Simulation summary

Crystal  Symmetry  Case  Method  Remark  Change in total cell magnetization due to one vacancy [μB]
CdZnSe₂  P4̄m2, tetragonal  v_Se[0]  r2SCAN+rVV10  -  0.00
InSbS₄  P2/m, monoclinic  v_S[0]  r2SCAN+rVV10  -  0.00
Li2MnGeO4  Pmn21  neutral O vacancy  r2SCAN+U  -  0.00
L12 TiIr₃  -  v_Ti[0]  DFT-r2SCAN  -  0.00
Hg₂GeTe₄  I4̄2m, tetragonal  v_Te[0]  r2SCAN+rVV10  -  0.00
Pb4Se3S  P4/mmm  neutral Pb vacancy  r2SCAN+rVV10  -  0.00
Ba3Ru2O9  R-3m  neutral O vacancy  DFT-r2SCAN  -  0.23
La₃GaSe₂  Immm, orthorhombic  v_Ga[0]  r2SCAN+rVV10  -  0.00
AgPbSbTe₃  Imm2, orthorhombic  v_Ag[0]  r2SCAN+rVV10  -  0.00
SmPtSn  Pnma  neutral Sn vacancy  DFT-r2SCAN  4f moments left out  0.00
Na2HfSe3  C2/m  neutral Se vacancy  r2SCAN+rVV10  -  0.00
CaPt₂Zn₄  P4₂/mnm, tetragonal  v_Zn[0]  DFT-PBEsol  -  0.00